Calculated properties

At the SevenNet-l3i5 (machine-learned potential) level, SRO [P63/mmc] shows a formation energy from the elements of -1.75 eV atom⁻¹. At the rVV10 level, C10H6O2 [P-1] shows an electron effective mass m* of 1.98 m₀. At the MVS level, HfSTe7Zr3 [P3m1] ((0001) biaxial strain, ε = -1.6%) shows a DOS within ~0.4 eV of EF of 0.222 states/eV per atom. At the HSE12s level, C6H9N3S2 [P21] shows a theoretical energy gap of 2.56 eV. According to r²SCAN, MnCrB8 [P2/m] has a Cr-site bond length averaged over the 12 nearest neighbours of 2.162 angstrom. At the LDA level, AgPt2 [Cmmm] shows a theoretical energy gap of 0.00 eV. According to DD-RSH-CAM, InAlSe3 [Cmc21] has a theoretical min. direct gap of 2.550 eV. At the N12 level, O3PdTe [P21/m] (biaxially strained by +2% in the (001) plane, cell otherwise fixed) shows a strong-absorption onset (α = 10 μm⁻¹) of 1.820 eV, a reflectivity at 589 nm of 25.37 %, an index of refraction at 589 nm of 2.780, an extinction coefficient k at 589 nm of 0.782, an index of refraction at 193 nm of 1.757 and an extinction coefficient k at 193 nm of 1.442. At the r²SCAN level, Ga2GeRh2 [P-3m1] shows a formation energy from the elements of -0.51 eV atom⁻¹. According to HSE06, CoRhZr2 [R-3m] has a DOS within ~0.4 eV of EF of 0.470 states/eV per atom and a highest spin moment of any atom of 1.861 Bohr magnetons. At the r2SCAN+rVV10 level, MoN5Zr4 [R-3m] shows a theoretical energy gap of 0.00 eV. At the HSE06 level, Co2Ni5Ru5 [C2/m] (remark: doubtful: it includes the strain energy of another functional's geometry) shows a formation energy from the elements of 0.16 eV atom⁻¹. According to r²SCAN, Sc3IrO6 [R-3] (-0.5% biaxial strain in the (0001) plane) has an electron effective mass m* of 2.51 m₀. At the rev-vdW-DF2 level, SeO2Cl2 [Fdd2] shows a formation energy from the elements of -0.37 eV atom⁻¹. According to PET-OMAD-S (machine-learned potential), Cd6Hg2Se5Te3 [P3m1] has a G_VRH of 13.49 GPa, an isotropic Young's modulus in the Voigt–Reuss–Hill (VRH) scheme of 36.86 GPa, an elastic tensor component C11 of 64.77 GPa, an elastic tensor component C12 of 39.76 GPa, an elastic tensor component C13 of 31.86 GPa and an elastic tensor component C33 of 76.82 GPa. According to r2SCAN+D3(BJ), Bi3SbSe2Te4 [Pm] ((010) biaxial strain, ε = -1%) has a strain energy of 1.363 meV atom⁻¹ and an average in-plane stress (σxx + σyy)/2 (tensile > 0) of -0.663 GPa.